crystal	space group	theory	result
RbBa2TaO5	Immm	PET-OMat-S (machine-learned potential)	direction-averaged lattice contribution to the thermal conductivity at room temperature 2.405 W/mK; average κ_L at room temperature (isotopically pure) 2.410 W/mK
AuCu2Zn	I-4m2	r2SCAN meta-GGA	basal-plane ρλ 8.176 10⁻¹⁶ Ω m²; ρλ product along [001] 7.107 10⁻¹⁶ Ω m²